First-principles data

r2SCAN gives RhYF6 (R-3) (evaluated at temperature T = 300 K) a phonon thermal conductivity along the a axis of 2.3 W m-1 K-1, a lattice thermal conductivity κ_l in the b direction of 2.3 W m-1 K-1 and a κ_L,c of 3.7 W m-1 K-1.